DFT results

crystal & symmetry & theory & result \\
\hline
hexagonal Cu$_2$MgCe & P6$_3$/mmc, No. 194 & r2SCAN meta-GGA & saturation magnetization 0.016 T \\
tetragonal FrHF$_2$ & I4/mcm, No. 140 & r2SCAN shifted to the HSE06 gap & RI (long-wavelength limit) 1.49; optical permittivity ε$_{opt}$ 2.22; refractive index at 589 nm 1.50; birefringence Δn at long wavelengths 0.011; birefringence (λ = 589 nm) 0.011; ν$_d$ 87 \\